DFT results

LDA predicts that tetragonal ZrO2 in P42/nmc with La at 12.5% and Ti at 6.25% of the cation sites and O vacancies at 3.12% of the O sites for charge neutrality (0 GPa, Zr26La4Ti2O62 quasirandom supercell, single configuration) (remark: not checked against measurements; the tetragonal cell is distorted, and is tetragonal only on average) has a mean electronic dielectric constant of 5.51.

GGA-PBEsol gives P42/nmc tetragonal ZrO2, La on 6.25% of cation sites, compensating O vacancies on 1.56% of O sites (in-plane cell vectors of the polar phase's (111) plane scaled by +2% biaxial strain, own orientation of lowest energy, one special quasi-random Zr30La2O63 cell) (remark: not checked against measurements; the tetragonal cell is distorted, and is tetragonal only on average) a mean electronic dielectric constant of 5.45.

GGA-PBEsol predicts that La–Gd co-doped polar o-phase HfO2 (Pca2_1) with La on 6.25% and Gd on 6.25% of cation sites, compensated by vacancies on 3.12% of O sites (0 GPa, Hf28La2Gd2O62 quasirandom supercell, single configuration) (remark: not checked against measurements) has a mean electronic dielectric constant of 5.03.

GGA-PBEsol gives tetragonal ZrO2 (P42/nmc) in which yttrium takes 12.5% of the metal sites by successively filling neighboring metal planes normal to the polar phase's c axis and is compensated by vacancies at 3.12% of the oxygen positions (fully relaxed Zr28Y4O62 supercell) (remark: the tetragonal cell is distorted, and is tetragonal only on average; the cell is held, and may deform if free; the atoms moved further after the cell was relaxed, which leaves some stress) a mean electronic dielectric constant of 5.37.

r²SCAN gives tetragonal Hf0.5Zr0.5O2 in P42/nmc with Gd at 12.5% and Ti at 6.25% of the cation sites and O vacancies at 3.12% of the O sites for charge neutrality (0 GPa, Hf13Zr13Gd4Ti2O62 quasirandom supercell, single configuration) (remark: not checked against measurements; the tetragonal cell is distorted, and is tetragonal only on average) a mean electronic dielectric constant of 4.80.

GGA-PBEsol gives Al–Ce co-doped polar o-phase HfO2 (Pca2_1) with Al on 12.5% and Ce on 6.25% of cation sites, compensated by vacancies on 3.12% of O sites (0 GPa, Hf26Al4Ce2O62 quasirandom supercell, single configuration) (remark: not checked against measurements) a mean electronic dielectric constant of 5.13.

r2SCAN+rVV10 gives Cr-doped polar orthorhombic ZrO2 (Pca2₁) with Cr on 6.25% of cation sites and charge-compensating vacancies on 1.56% of O sites (0 GPa, Zr30Cr2O63 quasirandom supercell, single configuration) (remark: not checked against measurements) a mean electronic dielectric constant of 5.09.

r²SCAN gives polar orthorhombic Hf0.5Zr0.5O2 (space group 29) with a cation-site Ti fraction of 9.38% (0 GPa, Zr15Hf14Ti3O64 quasirandom supercell, single configuration) (remark: not checked against measurements) a mean electronic dielectric constant of 5.02.

LDA gives Sm-doped polar orthorhombic HfO2 (Pca2₁) with Sm on 18.8% of cation sites and charge-compensating vacancies on 4.69% of O sites (0 GPa, Hf26Sm6O61 quasirandom supercell, single configuration) (remark: not checked against measurements; the polar phase is strongly distorted) a mean electronic dielectric constant of 5.00.

r2SCAN+rVV10 predicts that P42/nmc tetragonal HfO2, Mn on 6.25% of cation sites, compensating O vacancies on 3.12% of O sites (0 GPa, Hf30Mn2O62 quasirandom supercell, single configuration) (remark: not checked against measurements; the tetragonal cell is distorted, and is tetragonal only on average) has a mean electronic dielectric constant of 4.71.

GGA-PBEsol predicts that tetragonal (P42/nmc) Hf0.5Zr0.5O2 with Al on 6.25% of the cation sites, Ce on 3.12% of the cation sites and compensating vacancies on 1.56% of the O sites (stress-free, one quasi-random Zr15Hf14Al2CeO63 cell) (remark: not checked against measurements; the tetragonal cell is distorted, and is tetragonal only on average; the cell is held, and may deform if free) has a mean electronic dielectric constant of 5.29.

HSE predicts that polar orthorhombic (Pca21) Hf0.5Zr0.5O2 with W on 12.5% of the cation sites and compensating vacancies on 6.25% of the cation sites (stress-free, one quasi-random Zr14Hf12W4O64 cell) (remark: not checked against measurements; the polar phase is strongly distorted) has a mean electronic dielectric constant of 4.50.

LDA predicts that P21/c ZrO2 with 12.5% of the cations replaced by Al and 12.5% by Ta (0 GPa, Zr24Al4Ta4O64 quasirandom supercell, single configuration) (remark: not checked against measurements) has a mean electronic dielectric constant of 5.23.

r2SCAN+rVV10 predicts that tetragonal (P42/nmc) ZrO2 with La on 12.5% of the cation sites and compensating vacancies on 3.12% of the O sites (clamped to the polar phase's (001) plane at +2% biaxial strain, in its own lowest orientation, one quasi-random Zr28La4O62 cell) (remark: not checked against measurements; the tetragonal cell is distorted, and is tetragonal only on average) has a mean electronic dielectric constant of 4.92.

HSE gives P42/nmc tetragonal ZrO2, Fe on 6.25% of cation sites, compensating O vacancies on 1.56% of O sites (0 GPa, Zr30Fe2O63 quasirandom supercell, single configuration) (remark: not checked against measurements; the cell is held, and may deform if free) a mean electronic dielectric constant of 4.74.

r2SCAN+rVV10 predicts that Cd-doped polar orthorhombic Hf0.5Zr0.5O2 (Pca2₁) with Cd on 9.38% of cation sites and charge-compensating vacancies on 4.69% of O sites (0 GPa, Zr15Hf14Cd3O61 quasirandom supercell, single configuration) (remark: not checked against measurements; the polar phase is strongly distorted; a more distorted form of the stress-free polar phase is lower) has a mean electronic dielectric constant of 4.80.

r²SCAN predicts that monoclinic HfO2, space group P21/c, doped with chromium (18.8% of cation sites) and containing 4.69% compensating oxygen vacancies (0 GPa, Hf26Cr6O61 quasirandom supercell, single configuration) (remark: not checked against measurements) has a mean electronic dielectric constant of 4.66.

GGA-PBEsol gives P42/nmc tetragonal HfO2, In on 6.25% of cation sites, compensating O vacancies on 1.56% of O sites (in-plane cell vectors of the polar phase's (111) plane scaled by 0% biaxial strain, own orientation of lowest energy, one special quasi-random Hf30In2O63 cell) (remark: not checked against measurements; the tetragonal cell is distorted, and is tetragonal only on average) a mean electronic dielectric constant of 5.11.

r²SCAN predicts that tetragonal (P42/nmc) HfO2 with Zn on 9.38% of the cation sites and compensating vacancies on 4.69% of the O sites (stress-free, one quasi-random Hf29Zn3O61 cell) (remark: not checked against measurements; the tetragonal cell is distorted, and is tetragonal only on average) has a mean electronic dielectric constant of 4.61.

GGA-PBEsol gives Hf0.5Zr0.5O2:(Al,F) in the polar Pca2₁ phase, 3.12% cation-site Al and 1.56% anion-site F (0 GPa, Zr16Hf15AlO63F quasirandom supercell, single configuration) (remark: not checked against measurements) a mean electronic dielectric constant of 5.24.

GGA-PBEsol gives P42/nmc tetragonal Hf0.5Zr0.5O2, Lu on 6.25% of cation sites, compensating O vacancies on 1.56% of O sites (0 GPa, Hf15Zr15Lu2O63 quasirandom supercell, single configuration) (remark: not checked against measurements) a mean electronic dielectric constant of 5.32.

r2SCAN+rVV10 predicts that P42/nmc tetragonal HfO2, Sr on 3.12% of cation sites, compensating O vacancies on 1.56% of O sites (in-plane cell vectors of the polar phase's (111) plane scaled by -3% biaxial strain, own orientation of lowest energy, one special quasi-random Hf31SrO63 cell) (remark: not checked against measurements; the tetragonal cell is distorted, and is tetragonal only on average) has a mean electronic dielectric constant of 4.62.

r²SCAN predicts that Si-doped tetragonal ZrO2 (P42/nmc) with 6.25% of the cation sites substituted (in-plane cell vectors of the polar phase's (111) plane scaled by -1% biaxial strain, own orientation of lowest energy, one special quasi-random Zr30Si2O64 cell) (remark: not checked against measurements; the tetragonal cell is distorted, and is tetragonal only on average) has a mean electronic dielectric constant of 4.94.

GGA-PBEsol predicts that polar orthorhombic ZrO2 (space group 29) with a cation-site Sn fraction of 12.5% (0 GPa, Zr28Sn4O64 quasirandom supercell, single configuration) (remark: not checked against measurements) has a mean electronic dielectric constant of 5.47.